Simulation summary

N₈Si₅Ti (space group No. 82) / PBEsol / volume 10.1 Å³ per atom
LaO₆RuTi₂ (space group No. 8) / SevenNet-l3i5 (machine-learned potential) (remark: doubtful) / lowest optical phonon at the zone centre (negative if imaginary) -177.4 cm⁻¹
Al₂AsP (space group No. 115), cell parameters taken from Ga₂PAs / HSE06@PBE / calculated smallest direct gap 2.124 eV
A15 trimolybdenum silicide / revPBE / density of states within about 0.2 eV of the Fermi level 0.448 states/eV per atom